Compound	Symmetry	Case	Method	Remark	Result
Sc2W2C3	P-1	substitutional Mo on the W site, 1 in 10	r2SCAN	-	DOS near E_F (about ±0.4 eV) 0.333 states/eV per atom
RuIr2Co	I-4m2	-	BLYP	-	DOS near E_F (about ±0.4 eV) 1.267 states/eV per atom
ordered Ge0.4Si0.6C	P1	substitutional Bi on the Ge site (next to 1 C), 1 in 8	r2SCAN+SOC	-	DOS near E_F (about ±0.4 eV) 0.140 states/eV per atom
ordered Ta1.75Nb0.25C	P3m1	substitutional Ge on the C site (site 4 of 4), 1 in 16	SOGGA	doubtful: it includes the strain energy of another functional's geometry	substitution energy 4.95 eV
Mg3S2Te	Cm	-	PBEsol	-	formation energy -1.17 eV per atom
Y2Ag	P-62m	-	PBEsol	-	average volume per atom 26.3 Å³ per atom
BeHg3S4	Cm	neutral S vacancy (site 4 of 4), 32-atom cell	HISS	-	calculated maximum bandgap in the neighbourhood of the Fermi energy 2.353 eV; calculated E_gap (HOMO-LUMO) 2.353 eV
Ca2Pb3As3O12Br	P63/m	-	PBEsol	-	bulk modulus K 64 GPa
Zr2Mo3Ir	P63/mmc	-	r2SCAN	-	formation energy -0.38 eV per atom
Ni5Cu	P4/mmm	(110) slab, 3.5 Å film	PBEsol	-	surface energy 2.50 J/m^2
Ag3Cu7	P4/mmm	(110) surface, 8.0 Å film	HSE06	-	E_vac − E_F 4.42 eV
BaZnIn3	I4mm	neutral Ba vacancy, 25-atom cell, from the pure elements	PET-MAD-S 1.6 (machine-learned potential)	-	formation enthalpy 3.34 eV
EuAu2Ge2	I4/mmm	(100) surface, 6.6 Å film	HSE06	-	magnetization M 1.44 μB/atom
NiAgCu5	R3m	-	MACE-MPA-0 (machine-learned potential)	-	lowest Γ-point phonon frequency excluding acoustic modes (imaginary reported as negative) 43.98 1/cm
BaNi2Si	P63/mmc	-	PBEsol	-	stiffness matrix element C33 120.5 GPa; stiffness matrix element C44 12.31 GPa; ν_VRH 0.335; polycrystalline P-wave velocity 4.429 km/s; S-wave velocity of the polycrystalline material 2.207 km/s; θ_D from the mean sound velocity 275.4 K
CaMn2NP	-	(100) film, about 7 Å thick (on the ordered crystal's own axes), with Ni for the outermost Mn	PBEsol	-	mean nearest-neighbor separation 1.992 Å; thickness excluding van der Waals radii 5.475 Å; minimum distance d_min from a substitution site to any atom in the rest of the slab 1.716 Å
CaAl2Si2-type BaMg2As2	-	(11-20) slab, 13.4 Å film	r2SCAN+rVV10	-	EA 2.53 eV
K3Na3Nb8P5O35	R32	-	TM	-	DOS near E_F (about ±0.4 eV) 0.151 states/eV per atom
Ni4CuIn	F-43m	-	BLYP	not the ground state; doubtful	DOS near E_F (about ±0.4 eV) 0.979 states/eV per atom
RbK2BiI6	R3	substitutional Cs on the K site (site 1 of 2), 1 in 8	r2SCAN	-	calculated maximum bandgap in the neighbourhood of the Fermi energy 3.286 eV; calculated E_gap (HOMO-LUMO) 3.286 eV
MnNiN2	I-42d	-	MACE-MPA-0 (machine-learned potential)	-	lowest Γ-point phonon frequency excluding acoustic modes (imaginary reported as negative) 56.31 1/cm
PtAg	R-3m	(0001) slab, 9.4 Å film	r2SCAN	-	surface energy 1.08 J/m^2
LiCd2GaSeS3	Cm	-	MACE-MPA-0 (machine-learned potential)	-	S-wave velocity of the polycrystalline material 2.067 km/s; θ_D from the mean sound velocity 237.9 K
InAlSb2	R3m	-	rVV10	-	calculated E_gap (HOMO-LUMO) 0.180 eV
Ga6NSbP2As2	Pm	-	r2SCAN	-	density ρ 5.120 g/cm³; mean nearest-neighbor separation 2.266 Å; unit-cell edge length a 6.766 Å; b-axis length 3.874 Å; length of lattice vector c 9.476 Å; angle β between the conventional lattice vectors a and c 90.06 deg
La2BiTe	I41/amd	neutral Bi-on-Te antisite, 32-atom cell, from the pure elements	HSE06	doubtful: it includes the strain energy of another functional's geometry	formation enthalpy 0.94 eV
Nb4Pd5Pt	Amm2	-	PBEsol	-	average volume per atom 15.5 Å³ per atom
LaPtAuGa2	P4/nmm	(110) slab, 4.4 Å film	r2SCAN	-	E_vac − E_F 3.35 eV
SrTaIr2Al	I-4m2	Si substituting for Al, 1 in 5	MACE-MPA-0 (machine-learned potential)	-	substitution energy -0.03 eV
CrWN2	Cm	-	r2SCAN	-	DOS near E_F (about ±0.4 eV) 0.357 states/eV per atom; maximum site-projected spin moment 2.909 Bohr magnetons
beta-cristobalite-type GeO2	I-42d	(110) slab, 9.0 Å film	LDA	-	ionization energy 8.37 eV
NiAl2	I4/mmm	(100) slab, 10.0 Å film	HSE06	doubtful: it includes the strain energy of another functional's geometry	surface energy 1.66 J/m^2